Computed values

Task: estimate the r2SCAN+rVV10 result for zinc blende AlN with Zn on 25% of the cation sites and Si on 25% of the cation sites (stress-free, one quasi-random Al24Zn12Si12N48 cell).
Answer: ECN(Al) 3.9, mean bond length around Al 1.879 Å, ECN(Si) 3.9, mean bond length around Si 1.764 Å, ECN(Zn) 3.9 and mean bond length around Zn 1.999 Å

Q: What does DD-RSH-CAM give for P in an interstitial position (Pᵢ) in 2H-molybdenum(IV) telluride in #194 (remark: a lower state may be missing; not converged with the cell's size; this method missed its lab check)?
A: The (+/0) CTL above the VBM is 0.92 eV and the (+/0) CTL below the CBM is 0.22 eV.

Q: What does DFT-r2SCAN give for an O atom (bonded to 1 In and 2 Ga; 2.24 Å from the defect) at an O vacancy (charge 0; the missing O was bonded to 1 In, 2 Ga and 1 Zn; nearest metals In at 1.2 Å, Ga at 1.7 Å, Ga at 2.3 Å, Zn at 2.6 Å and In at 3.6 Å) in InGaZnO₄ (amorphous, quench rate = 270 K/ps) (remark: not checked against measurements; a learned potential made the glass; with the core hole its sign may differ)?
A: The initial-state O 1s core-level binding energy shift relative to the O average in the defect-free film is 0.33 eV and the O 1s binding energy shift without final-state effects, relative to the same atom in the absence of the defect is 0.43 eV.

Q: What does transition-state theory on HSE06-D3(BJ)//r2SCAN+rVV10 give for the reaction N-H* + Hf(NMe2)4 → N-Hf(NMe2)3* + HNMe2 (first ligand exchange) on amorphous Si3N4 with 4.3 NH2 and 4.3 NH per nm² (1.16 nm² cell) (remark: r2SCAN+rVV10 missed its lab check on barriers; a more strongly bound state lies off this path; its edge-sharing tetrahedra may be unusually reactive; one patch of a glass that a learned potential made)?
A: The log k (base 10, s⁻¹) referenced to the adsorbed state, T = 100 °C is 8.8, the log k (base 10, s⁻¹) referenced to the adsorbed state, T = 200 °C is 9.6, the log k (base 10, s⁻¹) referenced to the adsorbed state, T = 300 °C is 10.1 and the log k (base 10, s⁻¹) referenced to the adsorbed state, T = 400 °C is 10.4.

Task: estimate the ωB97M-V//ωB97X-D3(BJ) result for F atom loss from gaseous (CF₃CO)₂O to form CF₃C(O)OC(O)CF₂ (parent molecule: trifluoroacetic anhydride) (remark: not checked against measurements).
Answer: D_0 4.87 eV

Task: estimate the DFT (LDA) result for a vertical heterojunction of single-layer MoSe₂ over single-layer WSe₂ in parallel AbA BcB stacking (sites lettered from the bottom, anions in capitals, strained to a common lattice, in an applied vertical field D/ε0, positive upward, atoms held fixed, steps are vacuum above minus below, without the applied field's own drop) (remark: not checked against measurements).
Answer: electrostatic potential step Δφ at 2 V/nm 2134.5 mV

Task: estimate the LAK result for Zr₂Zn intermetallic in #139 (r2SCAN structure) (remark: the lattice has imaginary phonons at 295 K in one or more functionals).
Answer: ρλ along the a axis at constant λ 11.4 ×10⁻¹⁶ Ω m², ρ₀λ product along c (constant mean free path approximation) 19.3 ×10⁻¹⁶ Ω m² and resistivity-mean free path product ρλ in the constant-λ approximation (from the orientationally averaged conductivity) 13.2 ×10⁻¹⁶ Ω m²

Task: estimate the DFT-HSE06 result for Si substituting for As (Si(As)) in zinc-blende boron monoarsenide (charge -1).
Answer: diagonal element of the isotropic on-site force-constant matrix of Si 20.4 eV/Å²

Task: estimate the rev-vdW-DF2 result for the band of the rock of NH2 bonded to Al (mixed with the Al-N stretch of NH2 bonded to Al; motion of the slab's own bonds; 7 modes per cell) at the reacting site before the step N-H* + HfCl4 → N-HfCl3* + HCl on AlN(10-10), with one NH2 on each top Al and one H on each top N (0.9 nm² cell) (remark: not checked against measurements).
Answer: infrared intensity per cell for polarization perpendicular to the surface 69 km/mol

Task: estimate the DFT-r2SCAN result for wurtzite Al₀.₈₃Sc₀.₁₇N with 8.33% In on the cation sublattice (stress-free, one quasi-random Al36Sc8In4N48 cell, single domain) (remark: not checked against measurements).
Answer: piezoelectric coefficient e33 1.78 C m⁻², piezoelectric coefficient e31 -0.64 C m⁻², piezoelectric coefficient e15 -0.30 C m⁻² and effective e31 of a clamped film -1.38 C m⁻²

Q: What does rev-vdW-DF2 give for MoCl₅ on a tetragonal MoSi₂(110) surface terminated by both Mo and Si atoms?
A: The ΔE_ZPE,ads is 0.03 eV, the total net Bader charge summed over the adsorbate atoms is -1.35 e, the adsorbate-induced work function change, one adsorbate per 1.25 nm² is 1.37 eV and the upper end of the adsorbate's harmonic vibrational spectrum is 343 cm⁻¹.

Q: What does transition-state theory on rev-vdW-DF2//r2SCAN+rVV10 give for tetrakis(dimethylamido)hafnium adsorbed on a full inhibitor layer of 1,3-dimethylimidazol-2-ylidene (bound by IMe → C5H7N2* + ½ H2; 3.4 per nm²), less one molecule per cell, on W(110) (clean surface) (1.48 nm² cell, gas at 10 Pa) (remark: not checked against measurements; with estimated vibrations)?
A: The base-10 logarithm of the equilibrium fractional coverage of the intact adsorbate at 250 °C, without reactions is -7.9.

Q: What does ωB97M-V//ωB97X-D3(BJ) give for the AsHCl + H⁻ channel of DEA to gaseous AsH₂Cl (remark: not checked against measurements)?
A: The thermodynamic threshold energy at 0 K is 2.15 eV.

Q: What does DD-PBE0 + transition-state theory with r2SCAN prefactors give for oxygen vacancy (V_O) in amorphous indium gallium zinc oxide with In:Ga:Zn = 2:1:1 (171-atom sample no. 4) (remark: a learned potential made the glass; not checked against measurements; the highest saddle's energy is only estimated; corrected for the glass's own relaxation)?
A: The log10 diffusion coefficient (cm²/s) of the defect with charge +2 at T = 100 °C is -16.4, the log10 diffusion coefficient (cm²/s) of the defect with charge +2 at T = 200 °C is -13.3, the log10 diffusion coefficient (cm²/s) of the defect with charge +2 at T = 300 °C is -11.3 and the log10 diffusion coefficient (cm²/s) of the defect with charge +2 at T = 400 °C is -9.9.

Q: What does transition-state theory on rev-vdW-DF2//r2SCAN+rVV10 give for (2,4-dimethylpentadienyl)(ethylcyclopentadienyl)ruthenium adsorbed on a full inhibitor layer of (dimethylamino)trimethylsilane (bound by SiMe3(NMe2) → SiC5H14N* + ½ H2; 1.9 per nm²), less one molecule per cell, on Ru(0001) (clean surface) (1.57 nm² cell) (remark: not checked against measurements; with estimated vibrations)?
A: The Arrhenius Ea for molecular desorption at 250 °C is 0.98 eV, the base-10 logarithm of the rate constant for desorption of the intact molecule in s⁻¹ at 150 °C is 7.2, the base-10 logarithm of the rate constant for desorption of the intact molecule in s⁻¹ at 250 °C is 9.4 and the base-10 logarithm of the rate constant for desorption of the intact molecule in s⁻¹ at 350 °C is 10.9.

Q: What does DFT-PBEsol give for the band of the bend of OH bonded to two Hf (the 2nd highest in wavenumber of 3 such; one mode per cell) at the reacting site after the step OH* + EtSH → SEt* + H2O on OH-covered monoclinic HfO₂(-111) (2.3 terminal OH nm⁻², 2.3 bridging OH nm⁻²) (1.3 nm² cell) (remark: not checked against measurements; the product may have lower forms)?
A: The infrared intensity per cell for polarization perpendicular to the surface is 15 km/mol.

Q: What does scalar-relativistic r2SCAN give for the Sr–Bi pair (neutral atoms, isolated) (lowest electronic state found, positive if the Bi end is positive)?
A: The electric dipole moment at an internuclear distance of 2.4 Å is -7.92 D, the electric dipole moment at an internuclear distance of 2.6 Å is -6.42 D and the electric dipole moment at an internuclear distance of 2.8 Å is -7.04 D.

Q: What does r2SCAN molecular dynamics give for one impact of a neutral 25 eV Ar atom on adsorbate-free Cu(111) (incident along the normal, on a line that passes 1.39 Å from Cu at the top and 1.43 Å from Cu at the top, slab at 0 K, depths below the host's highest atom, negative above it) (remark: one trajectory, not a mean)?
A: The distance from the projectile to the nearest atom at 1.2 fs is 3.97 Å, the distance from the projectile to the nearest atom at 7.1 fs is 3.37 Å, the distance from the projectile to the nearest atom at 13 fs is 2.80 Å, the distance from the projectile to the nearest atom at 19.1 fs is 2.26 Å, the distance from the projectile to the nearest atom at 25.5 fs is 1.82 Å and the distance from the projectile to the nearest atom at 30.1 fs is 1.66 Å.

Q: What does scalar-relativistic r2SCAN give for the Li–Ge pair (neutral atoms, isolated) (lowest electronic state found, relative to the separate atoms) (remark: not checked against measurements)?
A: The interaction energy at a separation of 0.7 Å is 78.74 eV, the interaction energy at a separation of 0.8 Å is 48.49 eV, the interaction energy at a separation of 0.9 Å is 31.09 eV, the interaction energy at a separation of 1 Å is 20.70 eV, the interaction energy at a separation of 1.1 Å is 14.17 eV and the interaction energy at a separation of 1.2 Å is 9.868 eV.

Task: estimate the DFT-r2SCAN result for Ag substituting for Ga (Ag(Ga)) in gallium mononitride (net spin 2 μB at charge 0 and 1 μB at charge -1) (remark: such energies were too low in their lab check).
Answer: vertical emission energy for recombination of a conduction band electron with the defect in charge state 0 1.12 eV, vertical photoionisation energy for electron release from charge state -1 1.81 eV, vertical optical emission energy, defect to valence band, charge -1 before capture 0.55 eV and vertical photoionization energy for hole emission from charge state 0 1.24 eV

Q: What does transition-state theory on HSE06-D3(BJ)//r2SCAN+rVV10 give for HfCl4 adsorbed on a full inhibitor layer of butylphosphonic acid (bound by BuPO3H2 + OH* → PC4H10O3* + H2O; 4.5 per nm²) on m-ZrO₂(-111) hydroxylated with 4.5 bridging OH nm⁻² (1.33 nm² cell, gas at 10 Pa) (remark: not checked against measurements; the reference layer relaxed to a lower form; with estimated vibrations)?
A: The base-10 logarithm of the equilibrium fractional coverage of the intact adsorbate at 250 °C, without reactions is -0.1.

Q: What does HSE06-D3(BJ)//r2SCAN+rVV10 give for the ligand transfer F* + CCl4 → Cl* + CFCl3, which hands Cl to a top Zn atom (originally bonded to 4 F and 1 O) on fluorinated wurtzite ZnO(10-10), with 11.9 F per nm² (1.34 nm² cell) (remark: r2SCAN+rVV10 missed its lab check on barriers; a higher saddle may lie on the way; the surface is metastable, as it has a lower form)?
A: The intrinsic barrier from the adsorbed state is 0.79 eV, the transition-state energy relative to the separated reactants is 0.32 eV and the reverse activation energy from an intermediate is 0.84 eV.

Task: estimate the harmonic transition-state theory on RPBE//rev-vdW-DF2 result for *CH₃ decomposition to *CH₂ + *H over Rh(111) already covered by 7.9 CH₃/nm² (1.01 nm² cell) (remark: the layer rearranges into a higher form than its reference, and a lower one may exist; the search may have missed a lower arrangement of the layer).
Answer: log10 of the forward rate constant in s⁻¹ at 200 °C 8.8, log10 of the forward rate constant in s⁻¹ at 300 °C 9.6, log10 of the forward rate constant in s⁻¹ at 400 °C 10.1 and 300 °C reverse rate constant per site at unit coverages, log10(k/s⁻¹) 10.3

Task: estimate the HSE06-D3(BJ)//r2SCAN+rVV10 result for the etch step (*Si)3Si• + NF3(g) → (*Si)3SiF + NF2(g) (the dangling bond taking F from NF3) on Si(111) surface with each topmost Si atom bonded to one H atom (1.15 nm² cell) (remark: not checked against measurements).
Answer: energy of adsorption before reaction (negative = favourable) -0.12 eV, ΔE_rxn with reactants and products at infinite separation -3.18 eV, ΔE (separated reactants → adsorbed products) -3.29 eV and desorption energy E_des of the volatile product 0.11 eV

Task: estimate the r2SCAN-D4//ωB97X-D3(BJ) result for gaseous TaF5(NH3) (name: amminepentafluorotantalum) (remark: not checked against measurements).
Answer: vertical ionization potential 12.56 eV, adiabatic ionization energy (cation is a weakly bound complex of fragments) 10.49 eV, EA_adiab 0.20 eV and VDE of the anion 1.02 eV

Q: What does r2SCAN-D4//ωB97X-D3(BJ) give for gaseous SiF2Cl (name: chlorodifluorosilyl radical) (remark: this method's mean absolute error is over its lab check's limit)?
A: The EA_adiab is 2.40 eV.

Task: estimate the RPBE//r2SCAN+rVV10 result for the etch reaction LaF3(s) + CH4(g) → LaF2(CH3)(g) + HF(g) of bulk solid LaF₃ in P-3c1 (remark: only r2SCAN+rVV10 has a lab check's verdict).
Answer: ΔE_rxn per atom removed (overall reaction) 5.17 eV

Task: estimate the r2SCAN+rVV10 result for wurtzite BeO with 8.33% Zn on the cation sublattice (stress-free, one quasi-random Be44Zn4O48 cell, single domain) (remark: not checked against measurements).
Answer: piezoelectric coefficient d33 1.2 pm/V, piezoelectric coefficient d31 -0.6 pm/V, piezoelectric coefficient d15 -0.7 pm/V and effective d33,f of a film clamped by its substrate, along c 0.91 pm/V

Task: estimate the ωB97M-V//r2SCAN+rVV10 result for the reaction [C6H4N3]* + Hf(NMe2)4 → NMe2* + [C6H4N3]Hf(NMe2)3 (Hf(NMe2)4 = tetrakis(dimethylamido)hafnium) at a full inhibitor layer of benzotriazole (bound by benzotriazole + OH* → C6H4N3* + H2O; 2.1 per nm²), less one molecule per cell, on a-SiO₂ with a surface OH coverage of 4.1 per nm² (1.45 nm² cell) (remark: not checked against measurements; one patch of a glass that a learned potential made; the reference layer relaxed to a lower form; the slab has a lower form).
Answer: adsorbed-product state energy with respect to the isolated reactants -1.89 eV and reaction energy between isolated reactants and isolated products -0.41 eV

Q: What does ωB97M-V//PBE0-D3(BJ) give for the gas-phase reaction GaI3 + H2O → GaI2(OH) + HI (remark: not checked against measurements)?
A: The ΔH_rxn at 298 K is 66.1 kJ/mol, the ΔGr at 298 K and 1 bar is 62 kJ/mol, the ΔGr at 500 K and 1 bar is 58 kJ/mol and the ΔGr at 700 K and 1 bar is 53 kJ/mol.

Q: What does HSE06 ΔSCF on r2SCAN geometries give for an O atom (of a hydroxyl; neighbours Ga at 1.90 Å (which has 4 O), In at 2.26 Å (5 O); H at 0.975 Å; 0.97 Å from the defect) at interstitial H (charge -1; as a hydroxyl; nearest metals Ga at 2.3 Å, Ga at 2.8 Å, In at 2.9 Å, Zn at 2.9 Å and In at 3.3 Å) in amorphous In-Ga-Zn oxide (In:Ga:Zn = 2:2:1) (remark: a learned potential made the glass; metals trap two of the electrons, and in HSE06 such forms are almost never as stable as charge +1; includes a lasting rearrangement of the glass; without the cell's charged background, about 0.2 eV higher per unit of positive charge)?
A: The ΔBE(O 1s) relative to the O mean in the defect-free film is 0.96 eV.

Q: What does optB88-vdW//rev-vdW-DF2 give for SiH₃SiH adsorbed on the (010) surface of ScSi with mixed Sc/Si termination (lattice parameters c < a < b) (remark: the same calculation in rev-vdW-DF2 missed its lab check)?
A: The formation energy referenced to gas-phase SiH₄ and H₂ is -1.38 eV.